| crystal | symmetry | system | method | E_f [eV per atom] | measured |
|---|---|---|---|---|---|
| Al1 Si1 Te3 | P-31m | - | optB86b-vdW | -0.26 | - |
| Ga1 Ir2 O6 | P321 | - | DFT (r2SCAN) | -1.14 | - |
| B2 C2 Y1 | P4/mbm | - | DFT (PBEsol) | -0.49 | - |
| V6GeSi | Pm-3 | no spin | DFT (r2SCAN) | -0.45 | - |
| As1 Bi1 S3 | Pnma | - | r2SCAN+D4 | -0.26 | - |
| Pm4 S5 Sr1 | R-3m | - | DFT (r2SCAN) | -2.34 | - |
| perovskite LaPdO3 | - | - | r2SCANh | -2.13 | - |
| Ag10 Al2 Ca1 | C2/m | - | DFT (r2SCAN) | -0.13 | - |
| As2 Ba2 Ge1 | P21/c | - | r2SCAN+rVV10 | -1.11 | - |
| Ca11 Mg1 O16 Sr4 | I4/mmm | - | r2SCAN0 | -3.05 | - |
| BaHfN2 | P4/nmm | - | DFT (r2SCAN) | -1.58 | - |
| MnV2O5 | Cmcm | - | r2SCAN+U+rVV10 | -2.35 | - |
| Ce1 Ga1 Ni1 | Pnma | - | DFT (r2SCAN) | -0.58 | - |
| Ni5 Sr2 Zn12 | R-3m | - | DFT (r2SCAN) | -0.22 | - |
| Ba1 Li1 Sb1 | P63/mmc | - | r2SCAN+rVV10 | -1.15 | - |
| 3R beta-In2Se3 | - | - | rev-vdW-DF2 | -0.48 | In2Se3 (hexagonal): formation enthalpy -326.4 kJ/mol, or -0.6766 eV/atom (298 K) |